First-principles data

* hexagonal tantalum(III) nitride (TaN) (space group P6̄m2), WC-type phase, hydrostatic, P = 8 GPa: r2SCAN meta-GGA unit-cell edge length a 2.914 angstrom, lattice parameter c 2.867 angstrom
* amorphous HfO₂ film surface with an areal OH density of 6.7/nm², reaction OH* + BuSH → SBu* + H2O (BuSH = butanethiol), at a gas pressure of 10 Pa, in a 1.19 nm² simulation cell: transition-state theory on ωB97M-V//r2SCAN+rVV10 (remark: r2SCAN+rVV10 missed its lab check on sticking probabilities; a lower path may exist; one patch of a glass that a learned potential made; the product can fall back, so it assumes a further step that takes 1 s; with estimated vibrations) log10 of the net rate per site in s⁻¹ at 150 °C, ignoring competing reactions -8.2, log10 of the net rate per site in s⁻¹ at 250 °C, ignoring competing reactions -6.3, log10 of the net rate per site in s⁻¹ at 350 °C, ignoring competing reactions -4.9, log10 of the net rate per site in s⁻¹ at 450 °C, ignoring competing reactions -3.9
* reaction CoCp(CO)2* + H* → Co(CO)2* + CpH* on Si-terminated CoSi2(111): rev-vdW-DF2 (remark: DFT didn't follow the whole path) d_TS(Co-C), breaking bond 2.07 angstrom, TS C···H distance (bond formation) 2.76 angstrom, absolute value of the transition-state imaginary frequency, frozen slab 45 1/cm, net QTAIM charge on the adsorbate in the transition state -1.55 e, E_ZPE(TS) − E_ZPE(IS) -0.10 eV
* gaseous RuClBr2, name: dibromochlororuthenium: r2SCAN-D4//ωB97X-D3(BJ) sextet–quartet electronic energy gap, E(sextet) − E(quartet) 0.27 eV, electronic energy of the S = 1/2 state relative to the S = 3/2 state 0.55 eV
* non-crystalline AlN, one Ar atom, single-cell bottleneck, center-to-nearest-atom distance 1.41 Å in the pristine glass, closest approach 2.11 Å between Ar and Al: r2SCAN+rVV10 (remark: a learned potential made the glass; bonds of the glass change; one of the path's saddles is unconfirmed, so the barrier may be too low; a lower path may be missing) length of the activated jump 0.8 angstrom, maximum net displacement of a glass atom in the jump over the barrier 1.5 angstrom, activation energy for that single hop out of the shallower well (coarser computational settings) 1.77 eV, ΔE‡ for that one hop from the deeper to the shallower site (coarser settings) 2.35 eV
* the gas-phase ion-pair formation e⁻ + AlEt3 → AlEt2⁺ + C2H5⁻ + e⁻: ωB97M-V//ωB97X-D3(BJ) (remark: not checked against measurements) 0 K thermochemical threshold energy 9.50 eV
* α-AlF3(01-12) with one added AlF3 unit, ligand transfer F* + SiCl(CH3)3 → Cl* + SiF(CH3)3, which hands Cl to the added Al atom (originally bonded to 5 F), 1.92 nm² cell: rev-vdW-DF2//r2SCAN+rVV10 (remark: not checked against measurements) binding energy of the reactant on the surface before reaction (negative if bound) -0.96 eV, reaction energy ΔE = E(separated products) − E(separated reactants) -0.04 eV, ΔE from separated reactants to adsorbed products, prior to desorption -0.53 eV, desorption energy (E_des) of the gas-phase product 0.48 eV
* gas-phase dissociative electron attachment e⁻ + Hf(NMe2)3(OMe) → Hf(NMe2)2(OMe) + NMe2⁻: ωB97M-V//ωB97X-D3(BJ) (remark: not checked against measurements) 0 K thermochemical threshold energy 3.63 eV
* methylated amorphous SiO₂ with 2.8 Si-CH₃/nm² and 1.4 OH/nm² (model of SiOCH), reaction O-H* + Ru(C6H6)(chd) → O-Ru(chd)(C6H6·H)* (Ru(C6H6)(chd) = (benzene)(1,3-cyclohexadiene)ruthenium), at a gas pressure of 10 Pa, in a 1.45 nm² simulation cell: transition-state theory on optB88-vdW//r2SCAN+rVV10 (remark: r2SCAN+rVV10 missed its lab check on sticking probabilities; a higher saddle may lie on the way; a lower path may exist; one patch of a glass that a learned potential made; the product can fall back, so it assumes a further step that takes 1 s; the slab may have a lower form; with estimated vibrations) log10 of the net rate per site in s⁻¹ at 150 °C, ignoring competing reactions -13.7, log10 of the net rate per site in s⁻¹ at 250 °C, ignoring competing reactions -14.1, log10 of the net rate per site in s⁻¹ at 350 °C, ignoring competing reactions -14.3, log10 of the net rate per site in s⁻¹ at 450 °C, ignoring competing reactions -14.5
* otherwise hydrogen-terminated Si(110) surface, band of the symmetric As-H stretch of AsH2 bonded to Si (mixed with the Si-H stretch of SiH bonded to three Si; one mode per cell) at the reacting site after the step AsH3(g) → AsH2* + H* (at two bonded surface atoms (bare Si and bare Si)), A_cell = 1.3 nm²: r2SCAN+rVV10 (remark: not checked against measurements; this method's intensities are noisy on Si and Ge, and weak ones by twofold or more; the product may have lower forms) infrared intensity per cell for polarization perpendicular to the surface 2.9 km/mol
* wurtzite GaN with Sb on 8.33% of the cation sites, stress-free, one quasi-random Ga44Sb4N48 cell: r2SCAN+rVV10 (remark: not checked against measurements) static dielectric constant perpendicular to c at fixed strain 12.31, ε_∥(0) for E ∥ c at fixed strain 13.76
* amorphous InGaZnO₄ (a-InGaZnO₄), O atom (neighbours Zn at 1.94 Å (which has 4 O), Zn at 1.95 Å (4 O), Zn at 2.06 Å (5 O), In at 2.51 Å (6 O); 3.32 Å from the defect) at an O vacancy (charge 0; the missing O was bonded to 2 In and 2 Zn; nearest metals In at 1.7 Å, Zn at 1.8 Å, In at 2.4 Å, Ga at 3.0 Å and Zn at 3.5 Å), 1 eV smearing, energy calibration from the experimental ZnO peak position: r2SCAN with a full core hole (remark: such values missed their lab check; a learned potential made the glass; includes a lasting rearrangement of the glass) O K-edge absorption onset at a cross section of 0.25 Mb 531.47 eV, O K-edge XAS centroid (528–548 eV) 538.16 eV, 1st peak energy in O K-XANES (of 2 peaks) 532.9 eV, O K-edge absorption peak energy (2nd of 2 peaks) 536.6 eV
* amorphous TiO₂ film surface with an areal OH density of 4.1/nm², reaction [C5H7O2]* + Ru(tmm)(CO)3 → [C5H7O2]Ru(tmm)(CO)2* + CO (Ru(tmm)(CO)3 = tricarbonyl(trimethylenemethane)ruthenium) at a full inhibitor layer of acetylacetone (enol) (bound by Hacac + OH* → C5H7O2* + H2O; 2.0 per nm²), at a gas pressure of 10 Pa, in a 1.46 nm² simulation cell: transition-state theory on rev-vdW-DF2//r2SCAN+rVV10 (remark: not checked against measurements; one patch of a glass that a learned potential made; with estimated vibrations) log10 of the net rate per site in s⁻¹ at 150 °C, ignoring competing reactions -15.3, log10 of the net rate per site in s⁻¹ at 250 °C, ignoring competing reactions -12.6, log10 of the net rate per site in s⁻¹ at 350 °C, ignoring competing reactions -10.7
* InH₃⁻ + InH₃ product channel of electron attachment to [InH₃]2 in the gas phase: r2SCAN-D4//ωB97X-D3(BJ) (remark: not checked against measurements) 0 K thermochemical threshold energy 0.36 eV
* gaseous RuCpEt, name: (cyclopentadienyl)(ethyl)ruthenium: PBE0-D3(BJ)//ωB97X-D3(BJ) (remark: not checked against measurements) vertical ionisation energy (VIE) 6.72 eV, adiabatic ionization energy 6.44 eV, vertical electron affinity EA_v 0.14 eV, adiabatic electron affinity (AEA) 0.41 eV, anion vertical electron detachment energy (VEDE) 0.59 eV
* gas-phase dissociative ionization e⁻ + InH2(OEt) → InH2⁺ + OEt + 2 e⁻: PBE0-D3(BJ)//ωB97X-D3(BJ) (remark: not checked against measurements; a structure keeps a stray imaginary mode) 0 K thermochemical threshold energy 9.82 eV
* Pd adsorbed on free-standing monolayer 1T-HfS₂: HSE06 hybrid DFT (remark: depends on the cell's size; the defect holds the carrier little better than the perfect sheet does; such values missed their lab check) (2+/+) defect level above the top of the valence band -0.21 eV, (2+/+) defect level below the bottom of the conduction band 2.39 eV, vacuum-aligned ε(+2/+1) -7.26 eV
* rutile TiO2 with 1 Hf for Ti in 8 formula units, (110) film clamped to the lattice of MoO2, space group Cm: r2SCAN+rVV10 (remark: not checked against measurements; for one orientation of the dopants) ECN of Hf 5.9, largest Hf displacement magnitude u_max from ideal positions 0.08 angstrom, largest O displacement magnitude u_max from ideal positions 0.13 angstrom
* tetragonal titanium monoaluminide (TiAl) (space group P4/mmm), B in an interstitial position (Bᵢ), B in its ground-state site, adjacent to 2 Al and 4 Ti, alpha-rhombohedral boron as the reference state: r2SCAN meta-GGA (remark: not checked against measurements; run without spin, though r2SCAN would give the crystal moments) solution energy E_sol excluding zero-point energy 0.08 eV
* bare Mo(110), H2O adsorbed on a full inhibitor layer of (dimethylamino)trimethylsilane (bound by SiMe3(NMe2) → SiC5H14N* + ½ H2; 2.0 per nm²), 1.54 nm² cell, gas at 10 Pa: transition-state theory on rev-vdW-DF2//r2SCAN+rVV10 (remark: r2SCAN+rVV10 missed its lab check on layers' densities and losses; includes a rearrangement of the surface) base-10 logarithm of the equilibrium fractional coverage of the intact adsorbate at 250 °C, without reactions -8.9
* NH/CoAl(110) with mixed Al/Co termination: rev-vdW-DF2 smallest bond length between N of the adsorbate and Al of the surface 1.85 angstrom, smallest bond length between N of the adsorbate and Co of the surface 1.92 angstrom, adsorbate N–H bond length 1.02 angstrom
* substitutional Al (on Ti) at the (113) twin interface in Strukturbericht C54 TiSi₂, 1.4 at./nm² of solute, a < b < c: PBEsol + Landauer transport (remark: the same calculation in r2SCAN missed its lab check on pure metals' clean boundaries; may not be converged) solute-induced increase in specific grain boundary resistance 0.25 fΩ m², RA 1.91 fΩ m², ⟨R⟩, average electron reflection probability 53.4 %, G/A (Landauer) 0.2799 ×10¹⁵ S/m²
* gaseous TeH(OMe): PBE0-D3(BJ) molecular dipole 1.19 D, energy of the highest-lying occupied molecular orbital -6.37 eV, computed frontier orbital energy gap 4.61 eV, E_ZPE 126.1 kJ/mol, molar entropy under standard conditions of pressure, 298 K 310 J/(mol K), ω of the strongest IR band (harmonic) 1083 1/cm
* As in place of one Cu atom in the top plane of the Cu(110) surface: rev-vdW-DF2 As z-coordinate relative to the top atoms of the clean slab (positive towards vacuum) 0.19 angstrom, off-centre displacement of the arsenic atom 0.19 angstrom, shortest As–Cu distance 2.56 angstrom, q_Bader(As) -0.27 e, largest host-lattice atomic displacement u_max 0.04 angstrom
* the gas-phase oxidative addition Rh(Me-amd)(CO)2 + HCl → RhH(Me-amd)Cl(CO)2, Me-amd: N,N'-dimethylacetamidinate: transition-state theory with Eckart tunneling on ωB97M-V//ωB97X-D3(BJ) (remark: this method missed its lab check on rates; may be far slower at low pressure) base-10 logarithm of the limiting high-pressure rate constant k_∞ in cm³ molecule⁻¹ s⁻¹ at 100 °C -23.7, base-10 logarithm of the limiting high-pressure rate constant k_∞ in cm³ molecule⁻¹ s⁻¹ at 200 °C -21.6, base-10 logarithm of the limiting high-pressure rate constant k_∞ in cm³ molecule⁻¹ s⁻¹ at 300 °C -20.2, base-10 logarithm of the limiting high-pressure rate constant k_∞ in cm³ molecule⁻¹ s⁻¹ at 400 °C -19.2
* two-atom system of uncharged H and Si in free space, lowest electronic state obtained, classical binary collision, repulsive part of the potential only, energy in the centre-of-mass frame: scalar-relativistic LDA (remark: not checked against measurements) momentum transfer cross-section σ_mt at a collision energy of 100 eV 0.691 Å², momentum transfer cross-section σ_mt at a collision energy of 300 eV 0.246 Å², momentum transfer cross-section σ_mt at a collision energy of 1000 eV 0.0682 Å²
* two-atom system of uncharged Fe and Pt in free space, lowest state found, referenced to the free atoms: scalar-relativistic Hartree-Fock (remark: not checked against measurements; lacks spin-orbit coupling, which matters here) two-body interaction energy at 1 Å separation 150.6 eV, two-body interaction energy at 1.1 Å separation 94.41 eV, two-body interaction energy at 1.2 Å separation 60.94 eV, two-body interaction energy at 1.3 Å separation 40.34 eV, two-body interaction energy at 1.4 Å separation 26.46 eV, two-body interaction energy at 1.5 Å separation 17.44 eV
* two-atom system of uncharged Ta and Bi in free space, lowest electronic state obtained, classical binary collision, repulsive part of the potential only, energy in the centre-of-mass frame: scalar-relativistic CCSD(T) (remark: not checked against measurements) momentum transfer cross-section σ_mt at a collision energy of 100 eV 6.09 Å², momentum transfer cross-section σ_mt at a collision energy of 300 eV 3.96 Å²
* hexagonal molybdenum monophosphide (MoP) (space group P6̄m2), free-standing [21̄1̄0] NW (diameter 1.58 nm), 44 atoms per unit cell, composition Mo₂₂P₂₂: RPBE on rescaled r2SCAN geometries (remark: not checked against measurements) formation energy per atom relative to the parent bulk crystal at 0 K 0.487 eV/atom, excess energy normalized by the nominal surface area at 0 K 2.11 J m⁻²
* the gas-phase dissociative ionization e⁻ + ZnEt2(NHMe2) → ZnEt(NHMe2) + C2H5⁺ + 2 e⁻: ωB97M-V//ωB97X-D3(BJ) (remark: not checked against measurements) 0 K thermochemical threshold energy 10.92 eV
* sinoite (disilicon dinitride oxide), substitutional Zn impurity at the Si site (ZnSi), charge 0, spin 1, about C1 symmetry, nucleus: O with 2 Si at 1.61 to 1.63 Å, 2.66 Å from the atom with the most spin: r2SCAN on HSE06 geometries (remark: in a test radical the isotropic part was over 25% off the all-electron value) a_iso(¹⁷O) -6.62 MHz, ¹⁷O dipolar hyperfine coupling T (A∥ = a_iso + 2T) -2.39 MHz
* V_O near the m-HfO₂(001)/a-SiO₂ interface, site 1.7 Å inside monoclinic HfO₂, counted from interface 2, coordinated to 3 Hf: TASK (remark: one site in one model; shallow levels aren't counted) most stable charge state for E_F at the valence band maximum of monoclinic HfO₂ 2 e, q_stable (E_F at CBM of m-HfO₂) -2 e